First-principles data

[HSE06 hybrid DFT] InGaZnO4 (P2/m), Li on Zn's site next to Zn on Ga's site, Ga and Zn ordered in rows, charge -1, spin 1/2, about C1 symmetry, nucleus: Zn with 4 O at 1.97 to 1.99 Å, 1.97 Å from the atom with the most spin (remark: the isotropic part lacks core polarization): principal ⁶⁷Zn hyperfine value (smallest in size) = -17.8 MHz, principal ⁶⁷Zn hyperfine value (middle in size) = -18.1 MHz, principal ⁶⁷Zn hyperfine value (largest in size) = -21.1 MHz